Calculated properties

- Ga4AlP4Sb (Imm2), -2% biaxial strain in the (001) plane: DFT (PBEsol) energy relative to the unstrained cell 7.006 meV/atom, mean in-plane stress, positive in tension -2.656 GPa
- barium zinc oxide (BaZnO2) (Cmcm), biaxially strained by -1% in the (010) plane: rigid-ion Morse (force field) energy relative to the unstrained cell 1.216 meV/atom, mean in-plane stress, positive in tension -1.277 GPa
- BaFNaS (P4/nmm), uniaxial [001] strain of +3.6%: PBEsol+D3(BJ) energy relative to the unstrained cell 3.941 meV/atom, uniaxial stress, positive in tension 1.713 GPa
- AlCNSi (P3m1), biaxially strained by -3% in the (11-20) plane: DFT (r2SCAN) energy relative to the unstrained cell 30.11 meV/atom, mean in-plane stress, positive in tension -15.55 GPa
- NaScBi2O6 (sodium scandium bismuth oxide) (R3), biaxially strained by -3% in the (0001) plane: r²SCAN+D3(BJ) energy relative to the unstrained cell 17.70 meV/atom, mean in-plane stress, positive in tension -6.838 GPa
- FH2K2Rb (I4/mmm), biaxially strained by +0.75% in the (001) plane: PET-MAD-S 1.6 (machine-learned potential) energy relative to the unstrained cell 0.386 meV/atom, mean in-plane stress, positive in tension 0.367 GPa
- Al4C2SSe (I-4), under +1.8% shear between [100] and [001]: DFT (PBEsol) energy relative to the unstrained cell 1.441 meV/atom, shear stress 1.625 GPa
- Cs5H3F2 (C2/m), -2.4% biaxial strain in the (001) plane: r²SCAN+D4 energy relative to the unstrained cell 3.198 meV/atom, mean in-plane stress, positive in tension -0.751 GPa
- Sn2Ge3SeTe4 (R3m), -2.4% biaxial strain in the (11-20) plane: rev-vdW-DF2 energy relative to the unstrained cell 8.494 meV/atom, mean in-plane stress, positive in tension -2.026 GPa
- HgZn3SeTe3 (Pmm2), +1.12% shear strain between [100] and [010]: r²SCAN+D3(BJ)-ATM energy relative to the unstrained cell 0.155 meV/atom, shear stress 0.158 GPa
- half-Heusler PdSbSc, (001) biaxial strain, ε∥ = +1.5%, ε⊥ = 0: DFT-LDA energy relative to the unstrained cell 7.303 meV/atom, mean in-plane stress, positive in tension 3.736 GPa
- GePbSe2Sn2Te2 (Pm), biaxially strained by +1.6% in the (001) plane: r²SCAN+rVV10 energy relative to the unstrained cell 3.351 meV/atom, mean in-plane stress, positive in tension 1.096 GPa
- LiCaCoH6 (lithium calcium cobalt hydride) (F-43m), biaxially strained by +1% in the (110) plane: DFT (PBEsol) energy relative to the unstrained cell 0.503 meV/atom, mean in-plane stress, positive in tension 0.956 GPa
- BaMg5P4 (barium magnesium phosphide) (P-3m1), uniaxial [1-100] strain of +2.25%: DFT (PBEsol) energy relative to the unstrained cell 2.348 meV/atom, uniaxial stress, positive in tension 1.534 GPa
- aluminium nitride (AlN), (11-20) biaxial strain, ε∥ = -2.4%, ε⊥ = 0: rMS-RPBEl energy relative to the unstrained cell 19.21 meV/atom, mean in-plane stress, positive in tension -12.13 GPa
- NaCl-type gallium(III) nitride, biaxially strained by -3% in the (111) plane: DFT (PBEsol) energy relative to the unstrained cell 32.85 meV/atom, mean in-plane stress, positive in tension -19.72 GPa
- AlAs4BIn2 (Amm2), biaxially strained by +2.25% in the (001) plane: N12 energy relative to the unstrained cell 6.943 meV/atom, mean in-plane stress, positive in tension 2.209 GPa
- hexagonal diamond elemental silicon, under +4.5% shear between [1-100] and [0001]: DFT (r2SCAN) energy relative to the unstrained cell 6.790 meV/atom, shear stress 2.395 GPa
- Au-Ag-In-Sn compound Au2AgIn2Sn (P-4m2), biaxially strained by -0.75% in the (001) plane: PET-OMAD-S (machine-learned potential) energy relative to the unstrained cell 0.368 meV/atom, mean in-plane stress, positive in tension -0.341 GPa
- GaAlN2 (P4/mmm), +3% uniaxial strain along [100], other dimensions held: PET-MAD-S 1.6+D3(BJ) (machine-learned potential) energy relative to the unstrained cell 13.32 meV/atom, uniaxial stress, positive in tension 15.85 GPa
- cadmium(II) sulfide (CdS) (P42/mnm), uniaxial [110] strain of -2.4%: DFT (r2SCAN) energy relative to the unstrained cell 1.932 meV/atom, uniaxial stress, positive in tension -0.946 GPa
- InGa2AsSb2 (P3m1), -3% biaxial strain in the (10-10) plane: MACE-MPA-0 (machine-learned potential) energy relative to the unstrained cell 14.75 meV/atom, mean in-plane stress, positive in tension -2.649 GPa
- zinc-blende beryllium sulphide, uniaxial [110] strain of +2%: DFT (PBEsol) energy relative to the unstrained cell 2.818 meV/atom, uniaxial stress, positive in tension 3.187 GPa
- YCo2Ge2 (yttrium cobalt germanide) (I4/mmm), biaxially strained by +3% in the (001) plane: MACE-MPA-0 (machine-learned potential) energy relative to the unstrained cell 16.29 meV/atom, mean in-plane stress, positive in tension 5.310 GPa